Computed values

Formula, Space group, System, Theory, Result
Cu1 Li2 Rh1, "Pmmm, orthorhombic", "wavelength: 633, thickness: 10", DFT (r2SCAN), "lowest principal plasma energy 2.82 eV; reflectance (633 nm) 56 %; negative of the ratio of the real to the imaginary part of the permittivity at 633 nm 0.26; color coordinate L* 79; CIE a* 0.00; b* color value (+ yellow, − blue) 4"
Lu2 Ni1 Ru1, "Fm3̄m, cubic", "wavelength: 633, thickness: 10", DFT (PBEsol), "lowest principal plasma energy 4.28 eV; reflectance (633 nm) 50 %; negative of the ratio of the real to the imaginary part of the permittivity at 633 nm 0.15; color coordinate L* 73; CIE a* 1; b* color value (+ yellow, − blue) 6"
Au1 In1 Mg1, "F4̄3m, cubic", "wavelength: 633, thickness: 10", DFT (PBEsol), lowest principal plasma energy 7.54 eV; energy width ΔE of the transparent range above the lowest plasmon resonance 0.00 eV; reflectance (633 nm) 85 %; negative of the ratio of the real to the imaginary part of the permittivity at 633 nm 2.90; color coordinate L* 88; CIE a* 6
Y2Pd2Pb, P4/mbm, "wavelength: 633, thickness: 10", DFT (PBE), "lowest principal plasma energy 3.50 eV; reflectance (633 nm) 52 %; negative of the ratio of the real to the imaginary part of the permittivity at 633 nm 0.00; color coordinate L* 79; CIE a* -3; b* color value (+ yellow, − blue) 1"